First-principles data

- SrCuMn2F8 (space group Cmmm), lattice parameters set to SrCuFe2F8 values: r²SCAN (remark: doubtful) average nearest-neighbour interatomic distance 2.071 Å, mean bond length between the Mn site and its 6 nearest neighbours 2.083 Å
- Li2SnF6 (space group R3), on the lattice of Li2PbF6: GGA-PBEsol (remark: doubtful) average nearest-neighbour interatomic distance 2.007 Å
- SrPbBi2 (space group P4/mmm), lattice parameters set to SrGaBi2 values: r²SCAN average nearest-neighbour interatomic distance 3.465 Å, mean bond length between the Pb site and its 12 nearest neighbours 3.478 Å
- Mn3B7O13Br (space group F-43c), 120° magnetically ordered state: GGA-PBEsol average nearest-neighbour interatomic distance 1.599 Å
- Pt6FeCo5 (space group Immm), lattice parameters set to Mn6FeCo5 values: GGA-PBEsol average nearest-neighbour interatomic distance 2.414 Å, mean bond length between the Pt site and its 8 nearest neighbours 2.427 Å
- Ti4InO3 (space group P6_3/mmc), lattice parameters set to Ti4InN3 values: r²SCAN average nearest-neighbour interatomic distance 2.224 Å, mean bond length between the O site and its 6 nearest neighbours 2.131 Å
- Ti4Ag3AuCd8 (space group I4/mmm), lattice parameters set to Ti4Ag3AuZn8 values: GGA-PBEsol average nearest-neighbour interatomic distance 2.748 Å, mean bond length between the Cd site and its 12 nearest neighbours 2.786 Å
- K2NiF4-type Ba2ZrO4, strained +4.5% in shear between [001] and [100]: HSE average nearest-neighbour interatomic distance 2.250 Å, longest Ba–X distance (X = first-shell neighbor) 3.003 Å
- Y2AuMg (space group Fm-3m), (111) biaxial strain, ε_∥ = +2%, ε_⊥ = 0: r²SCAN average nearest-neighbour interatomic distance 3.170 Å, minimum distance from Au to its nearest neighbors 3.163 Å, longest Au–X distance (X = first-shell neighbor) 3.239 Å
- γ-TiCu (space group P4/nmm), +1.5% shear strain between [001] and [100]: r²SCAN average nearest-neighbour interatomic distance 2.566 Å, minimum distance from Cu to its nearest neighbors 2.524 Å, longest Cu–X distance (X = first-shell neighbor) 2.718 Å
- NaAuC2 (space group P4/mmm), (001) biaxial strain, ε_∥ = +2%, ε_⊥ = 0: HSE average nearest-neighbour interatomic distance 1.816 Å, minimum distance from Au to its nearest neighbors 1.987 Å, longest Au–X distance (X = first-shell neighbor) 1.987 Å
- Ge2ZrF8 (space group C2/m), +1% [010] uniaxial strain, lateral dimensions fixed: r²SCAN+rVV10 average nearest-neighbour interatomic distance 1.962 Å, minimum distance from Zr to its nearest neighbors 2.018 Å, longest Zr–X distance (X = first-shell neighbor) 2.038 Å
- L10 PtFe (space group P4/mmm), (001) biaxial strain, ε_∥ = +1.6%, ε_⊥ = 0: GGA-PBEsol (remark: not the ground state) average nearest-neighbour interatomic distance 2.664 Å, minimum distance from Fe to its nearest neighbors 2.664 Å, longest Fe–X distance (X = first-shell neighbor) 2.746 Å
- Sb2AsTe (space group C2/m), strained +3% in shear between [010] and [100]: r²SCAN average nearest-neighbour interatomic distance 2.962 Å, minimum distance from As to its nearest neighbors 2.898 Å, longest As–X distance (X = first-shell neighbor) 3.061 Å
- NbZr2SiC4 (space group P3m1), on the lattice of NbTi2SiC4: r²SCAN average nearest-neighbour interatomic distance 1.963 Å, mean bond length between the Zr site and its 4 nearest neighbours 2.084 Å
- delafossite copper gallium oxide (space group R-3m), +1.5% [11-20] uniaxial strain, lateral dimensions fixed: HSE average nearest-neighbour interatomic distance 1.895 Å, minimum distance from Cu to its nearest neighbors 1.863 Å, longest Cu–X distance (X = first-shell neighbor) 1.863 Å
- Sc5GeSeS4 (space group C2/m), (010) biaxial strain, ε_∥ = +3.6%, ε_⊥ = 0: r²SCAN average nearest-neighbour interatomic distance 2.640 Å, minimum distance from Se to its nearest neighbors 2.703 Å, longest Se–X distance (X = first-shell neighbor) 2.775 Å
- SrHfO3 (strontium hafnate) (space group P4mm): GGA-PBEsol (remark: doubtful) average nearest-neighbour interatomic distance 2.185 Å
- Zr2TiCN2 (space group P3m1), strained +1.2% in shear between [0001] and [1-100]: r²SCAN average nearest-neighbour interatomic distance 2.230 Å, minimum distance from C to its nearest neighbors 2.182 Å, longest C–X distance (X = first-shell neighbor) 2.287 Å
- Ba2TiSTe2Se (space group Immm), on the lattice of Ba2ZrSTe2Se: r²SCAN average nearest-neighbour interatomic distance 2.879 Å, mean bond length between the Ti site and its 6 nearest neighbours 2.662 Å
- B4P3As (space group P3m1), strained +2.4% in shear between [11-20] and [1-100]: GGA-PBEsol average nearest-neighbour interatomic distance 1.965 Å, minimum distance from B to its nearest neighbors 1.957 Å, longest B–X distance (X = first-shell neighbor) 2.084 Å
- ordered SnS0.25Se0.25Te0.5 (space group P4/mmm), lattice parameters set to Ge4SSeTe2 values: r²SCAN average nearest-neighbour interatomic distance 2.849 Å, mean bond length between the Sn site and its 6 nearest neighbours 2.881 Å
- DyPtPb (space group F-43m), lattice parameters set to DyAuPb values: GGA-PBEsol average nearest-neighbour interatomic distance 2.935 Å, mean bond length between the Pt site and its 8 nearest neighbours 2.935 Å
- ZrCoPtAl (space group F-43m), on the lattice of TiCoPtAl: r²SCAN average nearest-neighbour interatomic distance 2.627 Å, mean bond length between the Zr site and its 8 nearest neighbours 2.627 Å